Simulation summary

| compound | space group | functional | remark | bulk modulus [GPa] |
|---|---|---|---|---|
| orthorhombic MoRh<sub>2</sub> | Cmcm | GGA-PBEsol | - | 301 |
| trigonal InCdVBr<sub>6</sub> | P312 | SevenNet-l3i5 (machine-learned potential) | - | 16 |
| rhombohedral Ba<sub>2</sub>Au | R-3m | GGA-PBEsol | - | 12 |
| orthorhombic YMnAl<sub>2</sub> | Cmcm | PET-OMat-S (machine-learned potential) | - | 68 |
| Rb2KNaPt2C4 | Cm | PET-OMAD-S (machine-learned potential) | - | 42 |
| tetragonal Mn<sub>2</sub>OSe | I-42d | GGA-PBEsol | not the ground state | 53 |
| CsRb3Au2HCl | Pm | GGA-PBEsol | - | 12 |
| MgGa | P-6m2 | GGA-PBEsol | - | 50 |
| tetragonal Ag<sub>2</sub>Cu<sub>2</sub>TiS<sub>4</sub> | I-42m | HISS | - | 57 |
| orthorhombic HfNb<sub>2</sub>Mo<sub>3</sub> | Cmmm | GGA-PBEsol | - | 207 |
| monoclinic WMoGeSi<sub>3</sub> | Cm | PET-OMAD-S (machine-learned potential) | - | 201 |
| Ag2PbSTe2 | Cmc21 | PET-OMat-S (machine-learned potential) | - | 37 |